Calculated properties

Task: estimate the B3LYP-D4/C-PCM result for transition state 3 along the aqueous-phase H₂SO₅ oxidation pathway of the Si-Ge bond in cluster SiH(GeH₃)(OH)-GeH₃, representing SiGe (3 further explicit waters, etchant at 1 mol/L, its parts already together, multistep oxidation; at this point: Si-O forms, Ge-O forms, Si-Ge breaks, O-O breaks and H transfer).
Answer: Si–Ge distance to the leaving group 2.493 angstrom, magnitude of the imaginary frequency ν‡ 491 cm⁻¹, bond-forming Si–O distance 2.862 angstrom and attack angle relative to the bond to the leaving group 107 degrees

Q: What does B3LYP-D4/C-PCM give for the second saddle point on the aqueous HO₂⁻ oxidation pathway of the Si-Ge bond of Si(GeH₃)(OH)F-GeH₃, a cluster model of SiGe (3 further explicit waters, etchant at 1 mol/L, multistep oxidation; at this point: Si-Ge breaks)?
A: The Si–Ge distance to the leaving group is 3.343 angstrom and the magnitude of the imaginary frequency ν‡ is 47 cm⁻¹.

Q: What does B3LYP-D4/C-PCM give for the third transition state in the aqueous cleavage of the Si-Ge bond of SiH2-Ge on an edge of a ten-atom cage cut from silicon and capped with H, as on a (100) face, with Si elsewhere (a cluster model of SiGe) by HF2⁻ (3 further explicit waters, etchant at 1 mol/L, associative path; at this point: H transfer)?
A: The Si–Ge distance to the leaving group is 3.636 angstrom and the magnitude of the imaginary frequency ν‡ is 1206 cm⁻¹.

Q: What does B3LYP-D4/C-PCM give for the first transition state in the aqueous oxidation of the Si-Ge bond of SiH2-Ge on an edge of a ten-atom cage cut from silicon and capped with H, as on a (100) face, with Si elsewhere (a cluster model of SiGe) by H2O2 (3 further explicit waters, etchant at 1 mol/L, multistep oxidation; at this point: Si-O forms and 2 H transfers)?
A: The Si–Ge distance to the leaving group is 2.543 angstrom, the magnitude of the imaginary frequency ν‡ is 498 cm⁻¹, the bond-forming Si–O distance is 1.949 angstrom and the attack angle relative to the bond to the leaving group is 169 degrees.

Q: What does B3LYP-D4/C-PCM give for intermediate 2 of the Si(GeH₃)₃-GeH₃ + NH₂O⁻ reaction in water (Si–Ge scission, cluster model of SiGe) (3 further explicit waters, etchant at 1 mol/L, associative path; at this point: with the bond broken and a new group on the center)?
A: The Si–Ge distance to the leaving group is 4.874 angstrom, the interatomic distance between Si and O in the new bond is 1.700 angstrom and the ∠(new bond, bond to LG) is 53 degrees.